First-principles data

Calculations on cadmium on the iron site (Cd_Fe) in tetragonal La₂FeAlO₆ (I4/m) (site fraction 1/4) with r2SCAN+rVV10 (remark: not the ground state) yield a total magnetic moment per cell of 14 Bohr magnetons and a maximum atom-resolved spin moment of 4.001 Bohr magnetons.
With rVV10, we obtain for copper on the nickel site (Cu_Ni) in O1-NiO₂ (P3̄m1) (site fraction 1/9) a total magnetic moment per cell of 0.923 Bohr magnetons and a maximum atom-resolved spin moment of 0.372 Bohr magnetons.
With PBEsol, we obtain for hafnium on the bismuth site (Hf_Bi) in monoclinic LaBiO₄ (P2₁/c) (site fraction 1/4) (remark: doubtful: the moment doesn't fit the electron count, so bands are partly filled on this k-mesh) a total magnetic moment per cell of 0.817 Bohr magnetons and a maximum atom-resolved spin moment of 0.100 Bohr magnetons.
Calculations on sodium on the titanium site (Na_Ti) in ilmenite-type ZnTiO₃ (site fraction 1/8) with r2SCAN+D3(BJ) yield a total magnetic moment per cell of 3 Bohr magnetons and a maximum atom-resolved spin moment of 0.479 Bohr magnetons.
With optB88-vdW, we obtain for molybdenum on the titanium site (Mo_Ti) in half-Heusler TiPtGe (F4̄3m) (site fraction 1/8) (remark: doubtful: the moment doesn't fit the electron count, so bands are partly filled on this k-mesh) a total magnetic moment per cell of 1.78 Bohr magnetons and a maximum atom-resolved spin moment of 1.153 Bohr magnetons.
With r2SCAN-L, we obtain for V substituting for Sn in Ba3Sn2O7 (I4/mmm) (1 in 4) a total magnetic moment per cell of 1 Bohr magnetons and a maximum atom-resolved spin moment of 0.946 Bohr magnetons.
With r2SCAN, we obtain for vanadium on the germanium site (6-fold site) in monoclinic CaGe₂O₅ (site fraction 1/8) a total magnetic moment per cell of 1 Bohr magnetons and a maximum atom-resolved spin moment of 0.845 Bohr magnetons.
Calculations on niobium on the tin site (Nb_Sn) in orthorhombic BaHgSnS₄ (Ama2) (site fraction 1/4) with WC (remark: doubtful: the moment doesn't fit the electron count, so bands are partly filled on this k-mesh) yield a total magnetic moment per cell of 0.656 Bohr magnetons and a maximum atom-resolved spin moment of 0.285 Bohr magnetons.
Calculations on a neutral nickel vacancy (V_Ni) in orthorhombic NiCN₂ (Cmcm) (simulation box of 32 atoms) with r2SCAN (remark: doubtful) yield a total magnetic moment per cell of 0.037 Bohr magnetons.
Calculations on Cl substituting for Te in Ag2ZnSnS3Te (P1) (1 in 5) with r2SCAN+rVV10 yield a total magnetic moment per cell of 0.957 Bohr magnetons and a maximum atom-resolved spin moment of 0.150 Bohr magnetons.
With LDA, we obtain for a neutral indium vacancy (V_In) (next to 4 P) in tetragonal In₄GaP₄As (I4̄m2) (simulation box of 30 atoms) (remark: doubtful: the moment doesn't fit the electron count, so bands are partly filled on this k-mesh) a total magnetic moment per cell of 0.545 Bohr magnetons and a maximum atom-resolved spin moment of 0.176 Bohr magnetons.
With PBEsol, we obtain for antimony on the silicon site (Sb_Si) (site 1 of 2) in monoclinic LaYSiO₅ (Pc) (site fraction 1/4) a total magnetic moment per cell of 1 Bohr magnetons and a maximum atom-resolved spin moment of 0.201 Bohr magnetons.